DFT results

K4AgAuBi2 in C2/m, +1% biaxial strain in the (100) plane, other dimensions held
functional: LAK
CBM effective mass: 0.21 m_0

Y2ScInN4 in I-4m2
functional: PBE
CBM effective mass: 0.32 m_0

ZrTi3O8 in P-4m2, at 12 GPa
functional: PBE
CBM effective mass: 0.63 m_0

tetragonal BaTiO3 in P4mm, +1.2% biaxial strain in the (110) plane
functional: r2SCAN
remark: doubtful
CBM effective mass: 0.69 m_0
measured: unstrained BaTiO3 (P4mm): electron mass = 6.5 m_e

Pb2HfSnO6 in P4/mmm
functional: PBEsol
CBM effective mass: 0.28 m_0

HfSiO4 in P321
functional: LDA
CBM effective mass: 0.99 m_0

Cd4Zn2SSe5 in P3m1, -1.5% biaxial strain in the (0001) plane
functional: r2SCAN
CBM effective mass: 0.11 m_0

monoclinic HfO2 in P21/c, -3% biaxial strain in the (001) plane
functional: PBEsol
CBM effective mass: 1.42 m_0

SnHfO3 in R-3, -4.5% biaxial strain in the (0001) plane, other dimensions held
functional: rev-vdW-DF2
CBM effective mass: 0.99 m_0

ordered In0.8Al0.2P in Imm2, at 8 GPa
functional: GLLB-SC
remark: doubtful
CBM effective mass: 0.41 m_0

SnTiO3 in Imma
functional: r2SCAN
remark: doubtful
CBM effective mass: 0.79 m_0

GaAl3O6 in Cm, +1% biaxial strain in the (100) plane
functional: PBE
CBM effective mass: 0.34 m_0

Na2H6SnS6, sheet
functional: PBEsol
CBM effective mass: 1.00 m_0

InGa3Al4N8 in Cm, +1.5% uniaxial strain along [001], other dimensions held
functional: PBEsol
CBM effective mass: 0.22 m_0

ordered Sn0.2Si0.8C in Imm2, -0.5% biaxial strain in the (001) plane
functional: GFN1-xTB (tight binding)
CBM effective mass: 0.43 m_0

YAlO3 in R32, -3% uniaxial strain along [0001]
functional: PBEsol
CBM effective mass: 0.48 m_0

ordered ZnS0.5Te0.5 in P3m1, -2.25% biaxial strain in the (11-20) plane, other dimensions held
functional: PBE+D3(BJ)
CBM effective mass: 0.16 m_0

CaBiO3 in P21/c
functional: PBEsol
CBM effective mass: 0.60 m_0

MgCdS2O8 in Amm2
functional: PBEsol
CBM effective mass: 0.48 m_0

ordered In0.5Ga0.5S in R3m
functional: PBE+D3(BJ)
CBM effective mass: 0.16 m_0

HfSiZr2O8 in I-42m
functional: PBEsol
CBM effective mass: 1.41 m_0

LiBeBi in P63/mmc
functional: PBE
remark: doubtful
CBM effective mass: 0.33 m_0

Ag2SnBr6 in Fm-3m
functional: r2SCAN
CBM effective mass: 0.48 m_0

orthorhombic SnSe in Pnma, +0.75% uniaxial strain along [010]
functional: LDA (VWN)
CBM effective mass: 0.14 m_0